Computed values

We ran HSE06 + spin-orbit coupling on electrons in Ba6Hf5S16 (I4/mmm) and found that its Seebeck coefficient at 900 K (doping 1e+18 per cm³) is -522 μV/K, its Seebeck coefficient at 900 K (doping 1e+19 per cm³) is -326 μV/K and its Seebeck coefficient at 900 K (doping 1e+20 per cm³) is -150 μV/K.

When holes in rhombohedral potassium cadmium bromide (K4CdBr6) (R-3c) is calculated with r2SCAN + spin-orbit coupling (remark: The holes are so heavy that they may hop rather than move in bands, which the calculation assumes), the Seebeck coefficient at 900 K (doping 1e+18 per cm³) is 829 μV/K, the Seebeck coefficient at 900 K (doping 1e+19 per cm³) is 631 μV/K, the Seebeck coefficient at 900 K (doping 1e+20 per cm³) is 432 μV/K and the Seebeck coefficient at 900 K (doping 1e+21 per cm³) is 234 μV/K.

When electrons in Y6WO12 (R-3) is calculated with HSE06 + spin-orbit coupling (remark: The electrons are so heavy that they may hop rather than move in bands, which the calculation assumes), the Seebeck coefficient at 900 K (doping 1e+18 per cm³) is -791 μV/K, the Seebeck coefficient at 900 K (doping 1e+19 per cm³) is -592 μV/K, the Seebeck coefficient at 900 K (doping 1e+20 per cm³) is -394 μV/K and the Seebeck coefficient at 900 K (doping 1e+21 per cm³) is -191 μV/K.

When electrons in Pm2O3 (P-3m1) is calculated with r2SCAN + spin-orbit coupling, the Seebeck coefficient at 900 K (doping 1e+18 per cm³) is -685 μV/K, the Seebeck coefficient at 900 K (doping 1e+19 per cm³) is -488 μV/K, the Seebeck coefficient at 900 K (doping 1e+20 per cm³) is -295 μV/K and the Seebeck coefficient at 900 K (doping 1e+21 per cm³) is -142 μV/K.

When holes in cubic Pd3Ga7 intermetallic (Im-3m) is calculated with HSE06 + spin-orbit coupling, the Seebeck coefficient at 900 K (doping 1e+18 per cm³) is 4 μV/K, the Seebeck coefficient at 900 K (doping 1e+19 per cm³) is 4 μV/K, the Seebeck coefficient at 900 K (doping 1e+20 per cm³) is 4 μV/K and the Seebeck coefficient at 900 K (doping 1e+21 per cm³) is 3 μV/K.

When holes in monoclinic bismuth niobium oxide (BiNb3O9) (P21/m) is calculated with HSE06 + spin-orbit coupling, the Seebeck coefficient at 900 K (doping 1e+18 per cm³) is 755 μV/K, the Seebeck coefficient at 900 K (doping 1e+19 per cm³) is 557 μV/K, the Seebeck coefficient at 900 K (doping 1e+20 per cm³) is 359 μV/K and the Seebeck coefficient at 900 K (doping 1e+21 per cm³) is 162 μV/K.

We ran r2SCAN + spin-orbit coupling on holes in Sn(PO4)F (Pnma) and found that its Seebeck coefficient at 900 K (doping 1e+18 per cm³) is 822 μV/K, its Seebeck coefficient at 900 K (doping 1e+19 per cm³) is 624 μV/K, its Seebeck coefficient at 900 K (doping 1e+20 per cm³) is 425 μV/K and its Seebeck coefficient at 900 K (doping 1e+21 per cm³) is 225 μV/K.

We ran HSE06 + spin-orbit coupling on electrons in Ba2Ca2Bi2Se (I4/mmm) and found that its Seebeck coefficient at 900 K (doping 1e+18 per cm³) is -50 μV/K, its Seebeck coefficient at 900 K (doping 1e+19 per cm³) is -263 μV/K and its Seebeck coefficient at 900 K (doping 1e+20 per cm³) is -147 μV/K.

We ran HSE06 + spin-orbit coupling on holes in rhombohedral Sr6ScAlB6O18 (R-3) (remark: The holes are so heavy that they may hop rather than move in bands, which the calculation assumes) and found that its Seebeck coefficient at 900 K (doping 1e+18 per cm³) is 870 μV/K, its Seebeck coefficient at 900 K (doping 1e+19 per cm³) is 672 μV/K, its Seebeck coefficient at 900 K (doping 1e+20 per cm³) is 473 μV/K and its Seebeck coefficient at 900 K (doping 1e+21 per cm³) is 274 μV/K.

We ran HSE06 + spin-orbit coupling on holes in monoclinic barium gallium oxide (BaGa2O4) (Cc) (remark: The holes are so heavy that they may hop rather than move in bands, which the calculation assumes) and found that its Seebeck coefficient at 900 K (doping 1e+18 per cm³) is 851 μV/K, its Seebeck coefficient at 900 K (doping 1e+19 per cm³) is 653 μV/K, its Seebeck coefficient at 900 K (doping 1e+20 per cm³) is 454 μV/K and its Seebeck coefficient at 900 K (doping 1e+21 per cm³) is 257 μV/K.

We ran r2SCAN + spin-orbit coupling on CB electrons in trigonal potassium palladium carbide (K2PdC2) (P-3m1) and found that its Seebeck coefficient at 900 K (doping 1e+18 per cm³) is -642 μV/K, its Seebeck coefficient at 900 K (doping 1e+19 per cm³) is -445 μV/K, its Seebeck coefficient at 900 K (doping 1e+20 per cm³) is -252 μV/K and its Seebeck coefficient at 900 K (doping 1e+21 per cm³) is -90 μV/K.

When CB electrons in hexagonal yttrium fluoride (YF3) (P63/m) is calculated with HSE06 + spin-orbit coupling, the Seebeck coefficient at 900 K (doping 1e+18 per cm³) is -773 μV/K, the Seebeck coefficient at 900 K (doping 1e+19 per cm³) is -575 μV/K, the Seebeck coefficient at 900 K (doping 1e+20 per cm³) is -380 μV/K and the Seebeck coefficient at 900 K (doping 1e+21 per cm³) is -213 μV/K.

We ran r2SCAN + spin-orbit coupling on holes in hexagonal scandium iridium boride (ScIr3B4) (P63/m) (remark: The undoped crystal's own electrons and holes change the coefficient by 10 μV/K or more up to 10²¹ per cm³ at 300 K, up to 10²¹ at 600 K and up to 10²¹ at 900 K, and the second set's often at heavier doping and lower temperature too. Those values hang on the overlap, and on giving electrons and holes the same relaxation time. r2SCAN can close a real gap. HSE06 gives these bands no gap) and found that its Seebeck coefficient at 900 K (doping 1e+18 per cm³) is 13 μV/K, its Seebeck coefficient at 900 K (doping 1e+19 per cm³) is 13 μV/K, its Seebeck coefficient at 900 K (doping 1e+20 per cm³) is 14 μV/K and its Seebeck coefficient at 900 K (doping 1e+21 per cm³) is 18 μV/K.

We ran HSE06 + spin-orbit coupling on CB electrons in orthorhombic CuLaBaTeS2 (Cmcm) and found that its Seebeck coefficient at 900 K (doping 1e+18 per cm³) is -592 μV/K, its Seebeck coefficient at 900 K (doping 1e+19 per cm³) is -394 μV/K, its Seebeck coefficient at 900 K (doping 1e+20 per cm³) is -204 μV/K and its Seebeck coefficient at 900 K (doping 1e+21 per cm³) is -64 μV/K.

We ran r2SCAN + spin-orbit coupling on CB electrons in monoclinic CaO2H2 (C2/c) and found that its Seebeck coefficient at 900 K (doping 1e+18 per cm³) is -546 μV/K, its Seebeck coefficient at 900 K (doping 1e+19 per cm³) is -349 μV/K and its Seebeck coefficient at 900 K (doping 1e+20 per cm³) is -166 μV/K.

We ran HSE06 + spin-orbit coupling on electrons in LaAs2P (Pm) and found that its Seebeck coefficient at 900 K (doping 1e+18 per cm³) is -18 μV/K, its Seebeck coefficient at 900 K (doping 1e+19 per cm³) is -35 μV/K and its Seebeck coefficient at 900 K (doping 1e+20 per cm³) is -98 μV/K.

When CB electrons in monoclinic ScSbSe3 (P21/m) is calculated with r2SCAN + spin-orbit coupling (remark: The undoped crystal's own electrons and holes change the coefficient by 10 μV/K or more up to 10¹⁹ per cm³ at 900 K, and the second set's often at heavier doping and lower temperature too. Those values hang on the gap, and on giving electrons and holes the same relaxation time. r2SCAN usually makes a gap too narrow. HSE06 gives these bands a gap of 1.08 eV), the Seebeck coefficient at 900 K (doping 1e+18 per cm³) is -164 μV/K, the Seebeck coefficient at 900 K (doping 1e+19 per cm³) is -431 μV/K, the Seebeck coefficient at 900 K (doping 1e+20 per cm³) is -253 μV/K and the Seebeck coefficient at 900 K (doping 1e+21 per cm³) is -96 μV/K.

We ran r2SCAN + spin-orbit coupling on electrons in zinc-blende BeS (F-43m) and found that its Seebeck coefficient at 900 K (doping 1e+20 per cm³) is -226 μV/K and its Seebeck coefficient at 900 K (doping 1e+21 per cm³) is -78 μV/K.

We ran r2SCAN + spin-orbit coupling on holes in rhombohedral Sb2Te2Se (R3m) (remark: The undoped crystal's own electrons and holes change the coefficient by 10 μV/K or more up to 10¹⁸ per cm³ at 300 K, up to 10¹⁹ at 600 K and up to 10²⁰ at 900 K, and the second set's often at heavier doping and lower temperature too. Those values hang on the gap, and on giving electrons and holes the same relaxation time. r2SCAN usually makes a gap too narrow. HSE06 gives these bands a gap of 0.28 eV) and found that its Seebeck coefficient at 900 K (doping 1e+18 per cm³) is 19 μV/K, its Seebeck coefficient at 900 K (doping 1e+19 per cm³) is 92 μV/K, its Seebeck coefficient at 900 K (doping 1e+20 per cm³) is 238 μV/K and its Seebeck coefficient at 900 K (doping 1e+21 per cm³) is 110 μV/K.

We ran HSE06 + spin-orbit coupling on CB electrons in tetragonal In2ZnGeN4 (I-42m) and found that its Seebeck coefficient at 900 K (doping 1e+18 per cm³) is -387 μV/K, its Seebeck coefficient at 900 K (doping 1e+19 per cm³) is -200 μV/K and its Seebeck coefficient at 900 K (doping 1e+20 per cm³) is -70 μV/K.

We ran r2SCAN + spin-orbit coupling on CB electrons in hexagonal YbCuBi intermetallic (P63mc) (remark: The undoped crystal's own electrons and holes change the coefficient by 10 μV/K or more up to 10²¹ per cm³ at 300 K, up to 10²¹ at 600 K and up to 10²¹ at 900 K, and the second set's often at heavier doping and lower temperature too. Those values hang on the overlap, and on giving electrons and holes the same relaxation time. r2SCAN can close a real gap. HSE06 gives these bands no gap) and found that its Seebeck coefficient at 900 K (doping 1e+18 per cm³) is -73 μV/K, its Seebeck coefficient at 900 K (doping 1e+19 per cm³) is -73 μV/K, its Seebeck coefficient at 900 K (doping 1e+20 per cm³) is -72 μV/K and its Seebeck coefficient at 900 K (doping 1e+21 per cm³) is -65 μV/K.

We ran r2SCAN + spin-orbit coupling on holes in rhombohedral bismuth telluride (Bi2Te3) (R3m) (remark: The undoped crystal's own electrons and holes change the coefficient by 10 μV/K or more up to 10¹⁸ per cm³ at 300 K, up to 10²⁰ at 600 K and up to 10²⁰ at 900 K, and the second set's often at heavier doping and lower temperature too. Those values, of which some even have their sign reversed, hang on the gap, and on giving electrons and holes the same relaxation time. r2SCAN usually makes a gap too narrow. HSE06 gives these bands a gap of 0.25 eV) and found that its Seebeck coefficient at 900 K (doping 1e+18 per cm³) is -47 μV/K, its Seebeck coefficient at 900 K (doping 1e+19 per cm³) is -17 μV/K, its Seebeck coefficient at 900 K (doping 1e+20 per cm³) is 203 μV/K and its Seebeck coefficient at 900 K (doping 1e+21 per cm³) is 161 μV/K.

When CB electrons in monoclinic Bi2OF4 (C2/c) is calculated with r2SCAN + spin-orbit coupling, the Seebeck coefficient at 900 K (doping 1e+18 per cm³) is -746 μV/K, the Seebeck coefficient at 900 K (doping 1e+19 per cm³) is -547 μV/K, the Seebeck coefficient at 900 K (doping 1e+20 per cm³) is -350 μV/K and the Seebeck coefficient at 900 K (doping 1e+21 per cm³) is -156 μV/K.

We ran HSE06 + spin-orbit coupling on electrons in cotunnite (PbCl2) (Pnma) and found that its Seebeck coefficient at 900 K (doping 1e+18 per cm³) is -805 μV/K, its Seebeck coefficient at 900 K (doping 1e+19 per cm³) is -607 μV/K, its Seebeck coefficient at 900 K (doping 1e+20 per cm³) is -409 μV/K and its Seebeck coefficient at 900 K (doping 1e+21 per cm³) is -212 μV/K.

When CB electrons in orthorhombic titanium tin oxide (TiSnO4) (Cmmm) is calculated with HSE06 + spin-orbit coupling, the Seebeck coefficient at 900 K (doping 1e+18 per cm³) is -595 μV/K, the Seebeck coefficient at 900 K (doping 1e+19 per cm³) is -398 μV/K, the Seebeck coefficient at 900 K (doping 1e+20 per cm³) is -211 μV/K and the Seebeck coefficient at 900 K (doping 1e+21 per cm³) is -82 μV/K.

When holes in monoclinic ZnN2H6Se4 (P21) is calculated with HSE06 + spin-orbit coupling, the Seebeck coefficient at 900 K (doping 1e+18 per cm³) is 744 μV/K, the Seebeck coefficient at 900 K (doping 1e+19 per cm³) is 545 μV/K, the Seebeck coefficient at 900 K (doping 1e+20 per cm³) is 348 μV/K and the Seebeck coefficient at 900 K (doping 1e+21 per cm³) is 153 μV/K.

We ran HSE06 + spin-orbit coupling on holes in tetragonal Cu2Bi2O2TeS (P4mm) and found that its Seebeck coefficient at 900 K (doping 1e+18 per cm³) is 23 μV/K, its Seebeck coefficient at 900 K (doping 1e+19 per cm³) is 76 μV/K, its Seebeck coefficient at 900 K (doping 1e+20 per cm³) is 259 μV/K and its Seebeck coefficient at 900 K (doping 1e+21 per cm³) is 124 μV/K.

We ran HSE06 + spin-orbit coupling on electrons in HgCd3S4 (Pmn21) and found that its Seebeck coefficient at 900 K (doping 1e+18 per cm³) is -402 μV/K, its Seebeck coefficient at 900 K (doping 1e+19 per cm³) is -213 μV/K and its Seebeck coefficient at 900 K (doping 1e+20 per cm³) is -75 μV/K.

When holes in tetragonal B2AsP (I-42d) is calculated with r2SCAN + spin-orbit coupling, the Seebeck coefficient at 900 K (doping 1e+18 per cm³) is 643 μV/K, the Seebeck coefficient at 900 K (doping 1e+19 per cm³) is 446 μV/K, the Seebeck coefficient at 900 K (doping 1e+20 per cm³) is 255 μV/K and the Seebeck coefficient at 900 K (doping 1e+21 per cm³) is 97 μV/K.

When CB electrons in olivine-type ScLiGeO4 is calculated with HSE06 + spin-orbit coupling, the Seebeck coefficient at 900 K (doping 1e+18 per cm³) is -568 μV/K, the Seebeck coefficient at 900 K (doping 1e+19 per cm³) is -371 μV/K, the Seebeck coefficient at 900 K (doping 1e+20 per cm³) is -186 μV/K and the Seebeck coefficient at 900 K (doping 1e+21 per cm³) is -62 μV/K.

When holes in tetragonal samarium telluride (SmTe2) (P4/nmm) is calculated with r2SCAN + spin-orbit coupling (remark: The undoped crystal's own electrons and holes change the coefficient by 10 μV/K or more up to 10²⁰ per cm³ at 300 K, up to 10²¹ at 600 K and up to 10²¹ at 900 K, and the second set's often at heavier doping and lower temperature too. Those values hang on the overlap, and on giving electrons and holes the same relaxation time. r2SCAN can close a real gap), the Seebeck coefficient at 900 K (doping 1e+18 per cm³) is 2 μV/K, the Seebeck coefficient at 900 K (doping 1e+19 per cm³) is 2 μV/K, the Seebeck coefficient at 900 K (doping 1e+20 per cm³) is 2 μV/K and the Seebeck coefficient at 900 K (doping 1e+21 per cm³) is 0 μV/K.

We ran HSE06 + spin-orbit coupling on CB electrons in trigonal VSrAsO6 (P-31c) and found that its Seebeck coefficient at 900 K (doping 1e+18 per cm³) is -706 μV/K, its Seebeck coefficient at 900 K (doping 1e+19 per cm³) is -507 μV/K, its Seebeck coefficient at 900 K (doping 1e+20 per cm³) is -309 μV/K and its Seebeck coefficient at 900 K (doping 1e+21 per cm³) is -116 μV/K.